Calculated properties

At the r²SCAN level, Zr at the (10-13)[1-210] symmetric tilt grain boundary in hcp Ru (substituting for Ru 3.6 Å from the boundary plane, one solute atom per 0.67 nm²) (remark: this method missed its lab check) shows an E_seg vs. substitutional solute in bulk Ru (E_seg < 0: segregation favored) of -0.02 eV.